Computed values

[r2SCAN+rVV10] BiCa3P in Pnma, orthorhombic: first-order pressure coefficient of the electronic gap = 56.5 meV/GPa, calculated change in band gap per unit volumetric strain = -2.34 eV, calculated volume deformation potential of the minimum direct band gap = -2.34 eV, bulk modulus of elasticity = 41.3 GPa
[DFT-r2SCAN] mullite-type Al5O9B: first-order pressure coefficient of the electronic gap = 25.5 meV/GPa, calculated change in band gap per unit volumetric strain = -4.39 eV, calculated volume deformation potential of the minimum direct band gap = -4.19 eV, bulk modulus of elasticity = 172 GPa; vs experiment: bulk modulus 148 GPa (ceramic, 99% dense)
[r2SCAN+rVV10] SnAg2Te2S in Cmc21, orthorhombic: first-order pressure coefficient of the electronic gap = 24.5 meV/GPa, calculated change in band gap per unit volumetric strain = -1.13 eV, calculated volume deformation potential of the minimum direct band gap = -1.09 eV, bulk modulus of elasticity = 46.2 GPa
[DFT-r2SCAN] Gd3Al5O12 garnet: first-order pressure coefficient of the electronic gap = 0.9 meV/GPa, calculated change in band gap per unit volumetric strain = -0.17 eV, calculated volume deformation potential of the minimum direct band gap = -0.17 eV, logarithmic volume derivative of the magnetic moment = 0.02, bulk modulus of elasticity = 185 GPa
[DFT-r2SCAN] NdSr2SbO6 in P21/c, monoclinic (remark: 4f levels left out): first-order pressure coefficient of the electronic gap = 41.0 meV/GPa, calculated change in band gap per unit volumetric strain = -5.60 eV, calculated volume deformation potential of the minimum direct band gap = -6.25 eV, bulk modulus of elasticity = 137 GPa
[r2SCAN+rVV10] InCdPSe in R3m, rhombohedral: first-order pressure coefficient of the electronic gap = 69.2 meV/GPa, calculated change in band gap per unit volumetric strain = -4.28 eV, calculated volume deformation potential of the minimum direct band gap = -4.28 eV, bulk modulus of elasticity = 61.9 GPa
[DFT-r2SCAN] CsSc(HPO4)2 in P21/c: first-order pressure coefficient of the electronic gap = 66.9 meV/GPa, calculated change in band gap per unit volumetric strain = -3.07 eV, calculated volume deformation potential of the minimum direct band gap = -3.09 eV, bulk modulus of elasticity = 46.0 GPa
[r2SCAN+rVV10] C4H16I4N2O2Pb in P21/c, monoclinic: first-order pressure coefficient of the electronic gap = -73.2 meV/GPa, calculated change in band gap per unit volumetric strain = 1.28 eV, calculated volume deformation potential of the minimum direct band gap = 1.28 eV, bulk modulus of elasticity = 17.4 GPa
[DFT-r2SCAN] CdZnSeS in P3m1: first-order pressure coefficient of the electronic gap = 25.4 meV/GPa, calculated change in band gap per unit volumetric strain = -1.51 eV, calculated volume deformation potential of the minimum direct band gap = -1.51 eV, bulk modulus of elasticity = 59.3 GPa
[DFT-r2SCAN] SnSr2S3F2 in Pnma, orthorhombic: first-order pressure coefficient of the electronic gap = -1.5 meV/GPa, calculated change in band gap per unit volumetric strain = 0.07 eV, calculated volume deformation potential of the minimum direct band gap = 0.07 eV, bulk modulus of elasticity = 49.7 GPa
[r2SCAN+U] vanadium ferrite in C2/m, monoclinic: first-order pressure coefficient of the electronic gap = -7.3 meV/GPa, calculated change in band gap per unit volumetric strain = 1.40 eV, calculated volume deformation potential of the minimum direct band gap = 0.93 eV, logarithmic volume derivative of the magnetic moment = 0.22, bulk modulus of elasticity = 191 GPa
[r2SCAN+rVV10] AlGaZnTe2Se2 in P1, triclinic: first-order pressure coefficient of the electronic gap = -60.2 meV/GPa, calculated change in band gap per unit volumetric strain = 2.46 eV, bulk modulus of elasticity = 40.8 GPa